Computed values

[r2SCAN] Co2Cu8Ni3Pt (C2, no. 5) (remark: doubtful: it includes the strain energy of another functional's geometry): energy of mixing from CoPt2Cu4 and CoNi2Cu4 in the Immm structure = 2.886 meV/atom